Simulation summary

According to PBEsol (partly with r2SCAN force constants) + T-matrix and Boltzmann transport, Ba on C's site in 4H-SiC (P63mc) (4H polytype, hexagonal (h) C site, charge +2, 2 unpaired electrons, no free-carrier scattering, averaged over directions) (remark: the same calculation in r2SCAN missed its lab check on dopants that give free carriers; the defect's scattering is probably a little low; leaves out scattering by the defect's spin or reorientation; from a small supercell, whose images affect the defect strongly; sensitive to a small gap between the defect's levels) has a lattice thermal conductivity at 300 K (1e17 defects/cm³) of 419 W/(m K), a lattice thermal conductivity at 300 K (1e18 defects/cm³) of 392 W/(m K), a lattice thermal conductivity at 300 K (1e19 defects/cm³) of 292 W/(m K) and a lattice thermal conductivity at 300 K (1e20 defects/cm³) of 112 W/(m K).